Y4SeS3 (Pm-3m) by r2SCAN meta-GGA → average interband ε₂ between 800 and 2500 nm 2.0
Mg2Ti5C3 (R-3m) by r2SCAN meta-GGA → average interband ε₂ between 800 and 2500 nm 26
TaNb₂C₂ (Immm) by r2SCAN meta-GGA → average interband ε₂ between 800 and 2500 nm 25
MgRhSb (F-43m) by r2SCAN meta-GGA → average interband ε₂ between 800 and 2500 nm 13